First-principles data

Task: estimate the r2SCAN+rVV10 result for triclinic Ag4Cl5 in P-1.
Answer: bare plasma frequency ω_pl 1.81 eV, Fermi-surface rms average of v_F 2.14 ×10⁵ m/s, resistivity–mean free path product (ρλ) 35.0 ×10⁻¹⁶ Ω m², minimum plasma frequency 0.78 eV, ω_p,max 2.40 eV and ρλ along the most favorable axis 23.1 ×10⁻¹⁶ Ω m²

Q: What does DFT (r2SCAN) give for orthorhombic In12Ga3Sn in Pmmm?
A: The bare plasma frequency ω_pl is 8.80 eV, the Fermi-surface rms average of v_F is 13.4 ×10⁵ m/s, the resistivity–mean free path product (ρλ) is 8.98 ×10⁻¹⁶ Ω m², the minimum plasma frequency is 8.70 eV, the ω_p,max is 8.96 eV and the ρλ along the most favorable axis is 8.74 ×10⁻¹⁶ Ω m².

Task: estimate the DFT (r2SCAN) result for MgIn11 in P4/mmm.
Answer: bare plasma frequency ω_pl 8.29 eV, Fermi-surface rms average of v_F 12.9 ×10⁵ m/s, resistivity–mean free path product (ρλ) 9.59 ×10⁻¹⁶ Ω m², minimum plasma frequency 7.38 eV, ω_p,max 8.70 eV and ρλ along the most favorable axis 8.76 ×10⁻¹⁶ Ω m²

Q: What does DFT (r2SCAN) give for V2Ni9As in P4/mmm?
A: The bare plasma frequency ω_pl is 2.41 eV, the Fermi-surface rms average of v_F is 1.70 ×10⁵ m/s, the resistivity–mean free path product (ρλ) is 16.6 ×10⁻¹⁶ Ω m², the minimum plasma frequency is 1.73 eV, the ω_p,max is 2.68 eV and the ρλ along the most favorable axis is 13.0 ×10⁻¹⁶ Ω m².

Q: What does DFT (r2SCAN) give for rhombohedral Y2Rh3Ge in R-3m?
A: The bare plasma frequency ω_pl is 4.36 eV, the Fermi-surface rms average of v_F is 4.97 ×10⁵ m/s, the resistivity–mean free path product (ρλ) is 13.5 ×10⁻¹⁶ Ω m², the minimum plasma frequency is 3.48 eV, the ω_p,max is 5.74 eV and the ρλ along the most favorable axis is 8.19 ×10⁻¹⁶ Ω m².

Q: What does DFT (r2SCAN) give for tetragonal Pd4PtAgAu2 in P4/mmm?
A: The bare plasma frequency ω_pl is 5.07 eV, the Fermi-surface rms average of v_F is 4.40 ×10⁵ m/s, the resistivity–mean free path product (ρλ) is 10.8 ×10⁻¹⁶ Ω m², the minimum plasma frequency is 4.86 eV, the ω_p,max is 5.18 eV and the ρλ along the most favorable axis is 9.97 ×10⁻¹⁶ Ω m².

Q: What does DFT (r2SCAN) give for Y2PtAgGa4 in Amm2?
A: The bare plasma frequency ω_pl is 3.33 eV, the Fermi-surface rms average of v_F is 5.39 ×10⁵ m/s, the resistivity–mean free path product (ρλ) is 26.1 ×10⁻¹⁶ Ω m², the minimum plasma frequency is 2.70 eV, the ω_p,max is 3.70 eV and the ρλ along the most favorable axis is 20.8 ×10⁻¹⁶ Ω m².

Task: estimate the DFT (r2SCAN) result for monoclinic Ti3Ni4As4 in Pm.
Answer: bare plasma frequency ω_pl 1.03 eV, Fermi-surface rms average of v_F 1.79 ×10⁵ m/s, resistivity–mean free path product (ρλ) 87.8 ×10⁻¹⁶ Ω m², minimum plasma frequency 0.85 eV, ω_p,max 1.14 eV and ρλ along the most favorable axis 68.7 ×10⁻¹⁶ Ω m²